Calculated properties

According to r²SCAN, a NaPdSn(101) slab (Pnma, #62) (remark: on (101), C next to Pd, O to Na and Sn) has a CO2 dissociated-state energy with the fragments next to each other (r2SCAN meta-GGA) of 0.02 eV.